DFT results

Ag(111) on PbF2(110) (fluorite structure) by r²SCAN+rVV10 => metal–substrate distance 2.79 angstrom
film of Ta0.9Al0.1O2.4 on Ge by dielectric-dependent PBE0 (remark: a learned potential made the glass; this method failed its lab check) => calculated E_g,ins 5.746 eV
TaMoN contact to Si (110) by DFT (r2SCAN) => interface energy 0.33 J m-2
columbite CaNb2O6 (010) with an orthorhombic OsAs2 (010) overlayer by r²SCAN+rVV10 => work of separation per unit area 0.50 J m-2, smallest cross-interface atomic separation 1.90 angstrom, interfacial dipole energy 0.34 eV
tetragonal GeO2 (100) with a bcc Ra (110) overlayer by r²SCAN+rVV10 (remark: this method failed a lab check: work of separation) => work of separation per unit area 2.24 J m-2
interface between TiN (001) and V-terminated VB2 (0001) by r²SCAN+rVV10 => metal–substrate distance 1.99 angstrom
PdSi contact to InGaAs2 (001) by DFT (r2SCAN) => interface energy 0.77 J m-2
tetragonal LaCuOS (102) with an orthorhombic Sr2Ta2O7 (010) overlayer by r²SCAN+rVV10 => work of separation per unit area 0.91 J m-2, smallest cross-interface atomic separation 2.41 angstrom, interfacial dipole energy -0.27 eV
orthorhombic Si2N2O (110)/tetragonal Ca2ZnN2 (001) by r²SCAN+rVV10 with HSE06 band edges => valence-band offset (Si2N2O minus Ca2ZnN2) -1.52 eV, conduction-band offset (Si2N2O minus Ca2ZnN2) 3.53 eV
hexagonal MoTe2 (0001) with a post-perovskite CaPtO3 (010) overlayer by r²SCAN+rVV10 => work of separation per unit area 0.71 J m-2, smallest cross-interface atomic separation 3.27 angstrom, interfacial dipole energy -2.30 eV
a-SiO2/largely crystalline HfO2 with a layer of (Ba,Sc)O_x, Ba:Sc = 75:25 by DFT (r2SCAN) (remark: a learned potential made the glass) => Vth change -1.130 V, additional thickness 2.877 angstrom, energy per cation with respect to the bulk crystalline oxide -1.113 eV
GeSe monolayer/NiTe2 by r²SCAN+rVV10 => unrelaxed W_sep 0.387 J m-2, interlayer spacing at the contact 3.283 angstrom, contact work function 4.636 eV, vacuum level with the sheet relative to that without it -0.081 eV
PdSi contact to Si (110), with F segregation by DFT (r2SCAN) => interface energy -0.07 J m-2
Cu2Sb on β-Ga2O3(001) by DFT (r2SCAN) => interface energy 1.44 J m-2
cubic CoCr2O4 (110) with an orthorhombic CaZrO3 (001) overlayer by r²SCAN+rVV10 => work of separation per unit area 2.78 J m-2, smallest cross-interface atomic separation 1.92 angstrom, interfacial dipole energy -1.44 eV
GaSe on Bi2Te2S by r²SCAN+rVV10 with HSE06 band edges (remark: this method failed a lab check: barrier for holes) => valence-band offset (Bi2Te2S minus GaSe) 0.703 eV